Task: estimate the r2SCAN+rVV10 result for a CaTiO$_3$-based perovskite alloy with 1 Y on the Ti sublattice and 1 F on the O sublattice per 8 formula units (stress-free P1 structure, lowest-energy arrangement identified) (remark: not checked against measurements).
Answer: effective CN of Ti atoms 5.5, largest titanium shift from the ideal position 0.22 Å, mean distance between yttrium and its coordinating neighbours 2.170 Å, shortest bond distance involving yttrium 2.147 Å, effective CN of Y atoms 6 and largest yttrium shift from the ideal position 0.05 Å

Q: What does r2SCAN+rVV10 give for a perovskite BaTiO$_3$ supercell of 8 formula units with 1 Ti replaced by Sc and another 1 by Ta (energetically most favorable arrangement found, stress-free monoclinic cell (Cm)) (remark: not checked against measurements)?
A: The effective CN of Ti atoms is 5, the largest titanium shift from the ideal position is 0.19 Å, the mean distance between tantalum and its coordinating neighbours is 1.992 Å, the shortest bond distance involving tantalum is 1.952 Å, the effective CN of Ta atoms is 6 and the largest tantalum shift from the ideal position is 0.05 Å.